At the transition-state theory on r²SCAN+rVV10 level, the reaction O-H* + MoOCl4 → O-MoCl4(OH)* on amorphous SiO2 with 4.1×10¹⁴ OH/cm² (at a gas pressure of 10 Pa, in a 1.45 nm² simulation cell) (remark: this method missed its lab check on sticking probabilities; one patch of a glass that a learned potential made; the product can fall back, so it assumes a further step that takes 1 s; the product is barely a minimum; the slab has a lower form; with estimated vibrations) shows a log₁₀ of the net reaction rate per surface site (s⁻¹) at 150 °C, side reactions ignored of -11.7, a log₁₀ of the net reaction rate per surface site (s⁻¹) at 250 °C, side reactions ignored of -12.2, a log₁₀ of the net reaction rate per surface site (s⁻¹) at 350 °C, side reactions ignored of -12.5 and a log₁₀ of the net reaction rate per surface site (s⁻¹) at 450 °C, side reactions ignored of -12.8.

At the transition-state theory on HSE06-D3(BJ)//r²SCAN+rVV10 level, the reaction N-H* + HfCp2Me2 → N-Hf(C5H5)2Me* + CH4 (HfCp2Me2 = bis(cyclopentadienyl)dimethylhafnium) at a full inhibitor layer of acetylacetone (enol) (bound by Hacac + NH2* → C5H7O2* + NH3; 3.4 per nm²), less one molecule per cell, on amorphous Si3N4 with surface densities of 4.3 NH2 and 4.3 NH per nm² (at a gas pressure of 10 Pa, in a 1.16 nm² simulation cell) (remark: not checked against measurements; its edge-sharing tetrahedra may be unusually reactive; one patch of a glass that a learned potential made; the slab has a lower form; with estimated vibrations) shows a log₁₀ of the net reaction rate per surface site (s⁻¹) at 150 °C, side reactions ignored of -27.5, a log₁₀ of the net reaction rate per surface site (s⁻¹) at 250 °C, side reactions ignored of -22.8 and a log₁₀ of the net reaction rate per surface site (s⁻¹) at 350 °C, side reactions ignored of -19.6.